Computed values

single Ti atom adsorbed on the pristine β-Si3N4(0001) surface, including reactions with the surface
functional: HSE06+D3(BJ)//r²SCAN+rVV10
remark: the same calculation in r2SCAN+rVV10 missed its lab check; it reacts with the surface, and a lower structure may well be missing; the surface is metastable, as it has a lower form
−E_ads, relative to the free atom (positive for stable adsorption): 6.34 eV